MS-PBEl predicts that Ba3Ga4Si2 (space group C2/m) (remark: doubtful: it includes the strain energy of another functional's geometry) has a formation energy per atom of -0.46 eV per atom.